DFT results

We ran HSE06+D3(BJ) on the point defect Se$_{\mathrm{S}}$ (site 8 of 8) in HfS$_{8}$TiZr$_{2}$ (space group P1) (1 in 16) (remark: doubtful: the cell isn't fully relaxed) and found that its ΔE$_{sub}$ is 0.6 eV.
We ran PET-OMat-S (machine-learned potential) on the point defect Sn$_{\mathrm{Ga}}$ in CoGa$_{2}$Mn (space group I4/mmm) (1 in 16) and found that its ΔE$_{sub}$ is 1.2 eV.
When the point defect Ga$_{\mathrm{Al}}$ in AlC$_{2}$Ta (space group P3m1) (1 in 9) is calculated with HSE06 (remark: doubtful: it includes the strain energy of another functional's geometry), the ΔE$_{sub}$ is 1.5 eV.
When the point defect Mg$_{\mathrm{Ca}}$ in AuCaNSr (space group P2$_{1}$/m) (1 in 8) is calculated with BEEF-vdW (remark: doubtful: it includes the strain energy of another functional's geometry), the ΔE$_{sub}$ is 0.6 eV.